Calculated properties

compound  system  functional  remark  result
dissociation of adsorbed SiI into adsorbed I and Si on the Co/Si-terminated CoSi₂(110) surface  -  r2SCAN+rVV10//rev-vdW-DF2  the same calculation in rev-vdW-DF2 missed its lab check  Ea from the adsorbed reactant 0.54 eV
bond-breaking step that turns adsorbed CH₂OH into adsorbed CHOH plus hydrogen adatom on Hf/N-terminated HfN(100)  -  optB88-vdW//rev-vdW-DF2  the same calculation in rev-vdW-DF2 missed its lab check  Ea from the adsorbed reactant 1.57 eV
reaction Ni(CH2CHCH2)(Cp)* → Ni(Cp)* + CH2CHCH2* on Al/Ni-terminated NiAl(110) precovered with 5.3 CH3 per nm²  0.94 nm² surface supercell  optB88-vdW//rev-vdW-DF2  the same calculation in rev-vdW-DF2 missed its lab check on clean surfaces' barriers; DFT didn't follow the whole path  Ea from the adsorbed reactant 1.11 eV; TS energy vs. gas-phase reactant 0.25 eV
elementary step Rh(MeNC(Me)NMe)(CO)₂* → Rh(CH₃NC(CH₃)NCH₂)(CO)₂* + H* on an Si-precovered (10.2 nm⁻²) Rh(111) slab  1.57 nm² cell, Me-amd: N,N'-dimethylacetamidinate  rev-vdW-DF2  this method missed its lab check on clean surfaces' barriers; the surface itself rearranges  Ea from the adsorbed reactant 1.41 eV